DFT results

Formula; Symmetry; System; Method; Remark; Result
NaNiSO₄F; C2/c, no. 15; Li_Na, 1 in every 4 substituted; r2SCAN; not the ground state; "lattice constant a 6.566 Å; lattice constant b 8.422 Å; lattice constant c 7.080 Å; mean distance from the doped site to its 5 nearest neighbours 2.263 Å; change in volume per atom -1.428 %"
NbMo2S5Se; Cm; sheet, 1 layer; LDA; -; density of states within about 0.2 eV of the Fermi level 0.340 states/eV per atom
Co₃NiCu₄; P3m1, no. 156; -; PBEsol; -; energy of formation 0.10 eV per atom
BaCu2O2; I41/amd; -; r2SCAN; -; energy of formation -1.52 eV per atom
Pt₂Ge; P31m, no. 157; Rh_Ge (site 1 of 2), 1 in every 9 substituted; N12; doubtful: it includes the strain energy of another functional's geometry; substitution energy 3.11 eV
LiVF6; C2/m; neutral F vacancy (site 1 of 2), 32-atom cell, from the pure elements; r2SCAN; -; defect formation energy 3.00 eV
Cs₂NaInH₆; Fm-3m, no. 225; -; HSE06; -; "calculated widest gap near the Fermi level 2.201 eV; calculated gap between filled and empty levels 2.201 eV"
NbMo₄ (010); Fmmm, no. 69; 6.7 Å thin film; HISS; -; calculated band gap 0.00 eV
RuNiCu₉Al; P3m1, no. 156; -; r2SCAN; -; density of states within about 0.4 eV of the Fermi level 0.580 states/eV per atom
Hf2CuSi4; Cmcm; (001) surface, 7.3 Å film; LDA; doubtful: it includes the strain energy of another functional's geometry; surface energy 2.22 J/m²
Rh₂Au₃Zn₄ (11-20); P-3m1, no. 164; 8.6 Å thin film; vdW-DF3-opt1; -; work function 5.00 eV
In₃GaAl₄As₈; Pm, no. 6; neutral V_Al (site 1 of 4), periodic cell with 32 atoms; DD-r2SCANH; -; "calculated widest gap near the Fermi level 0.885 eV; calculated gap between filled and empty levels 0.000 eV"
TiGa₂ (001); I4₁/amd, no. 141; 18.1 Å thin film; vdW-DF-cx; -; work function 3.88 eV
BeAg2SiSe4; I-4; -; WC; doubtful; hole mass (harmonic mean over directions) 0.769 m_e
Sr3CoIrO6; R-3c; Fe substituting for Ir, 1 in 4; r2SCAN; -; "lattice constant a 9.596 Å; lattice constant c 10.93 Å; mean distance from the doped site to its 6 nearest neighbours 1.917 Å; change in volume per atom -1.187 %"
Cs₂Ga₃ (101); I4/mmm, no. 139; 11.6 Å thin film; BEEF-vdW; -; work function 1.93 eV